We ran LDA on r2SCAN+rVV10 geometries on the 180° domain wall on (100) in tetragonal BaTiO3 (at -1.5% biaxial strain across the polar axis) (remark: not checked against measurements) and found that its wall energy is 19.8 mJ/m².